Crystal; Space group; System; Method; Result
RuMn₂Ta₃; P4/mmm, tetragonal; -; r2SCAN; "imaginary part of the interband dielectric function at 0.5 eV 48; imaginary part of the interband dielectric function at 0.75 eV 28; imaginary part of the interband dielectric function at 1 eV 19; imaginary part of the interband dielectric function at 1.25 eV 18; imaginary part of the interband dielectric function at 1.5 eV 21; imaginary part of the interband dielectric function at 2 eV 30"
SnIn₅Pd₆; Cmmm, orthorhombic; 119Sn nuclear gamma resonance (NGR) spectrum; r2SCAN; "tin isomer shift referenced to SnO₂ or CaSnO₃ 1.75 mm/s; tin quadrupole splitting Δ 0.03 mm/s"
Al₂Rh₄MgSc; P4/mmm, tetragonal; -; r2SCAN; volume per atom 14 Å^3/atom
LiUNbO6; P21/c; -; r2SCAN shifted to the HSE06 gap + SOC; "E_onset (direct absorption, α = 1/μm) 3.68 eV; calculated excess of the optical onset over the energy gap 0.23 eV; E_onset (direct absorption, α = 10/μm) 3.96 eV; direct optical absorption coefficient α at λ = 589 nm 0.00 per μm; theoretical maximum power conversion efficiency of a 0.5 μm thick solar cell from direct absorption 0.7 %"